Computed values

* tetragonal AuAgAl2 [P4/mmm, no. 123]: EAM (force field) elastic constant C11 90.62 GPa, elastic constant C12 105.4 GPa, elastic constant C13 83.17 GPa, elastic constant C33 134.5 GPa, elastic constant C44 30.31 GPa
* tetragonal NbWO4 [P-42_1m, no. 113]: r²SCAN density of states within about 0.4 eV of the Fermi level 0.341 states/eV per atom
* tetragonal CuGa2AsS2 [I-4m2, no. 119], +2% strain along [100], no Poisson relaxation: PBEsol lowest optical phonon at the zone centre (negative if imaginary) 69.81 cm⁻¹
* NbMo2 [Cmcm], at 2 GPa: TM density of states within about 0.2 eV of the Fermi level 0.506 states/eV per atom